* Hg2 Pb1 S3 [P3m1], in the unit cell of PbCd2S3: MS0 theoretical band gap Eg 0.65 eV
* Ge1 Mo1 Ti1 [Pnma], under uniaxial strain of +1% in the [010] direction: TASK theoretical band gap Eg 0.00 eV
* barium zincate (BaZnO2) [P3_121], under uniaxial strain of +1% in the [0001] direction: r2SCANh theoretical band gap Eg 3.65 eV
* Ga1 Hf3 Mn1 Sb2 Zr2 [Amm2], AFM, alternating (001) planes: MS1 theoretical band gap Eg 0.00 eV
* C2 Nb3 P2 Sc1 [P3m1], under uniaxial strain of -0.5% in the [1-100] direction: DFT (PBEsol) theoretical band gap Eg 0.00 eV
* Mn3 Sn2 [Pnma], -0.75% (001) biaxial strain: hybrid DFT (HSE06) theoretical band gap Eg 0.00 eV
* C3H6N8 [P-1], at 1 gigapascals: DFT (LDA) theoretical band gap Eg 3.84 eV
* ferroelectric thiourea (CH4N2S): evGW0@r2SCAN theoretical band gap Eg 6.34 eV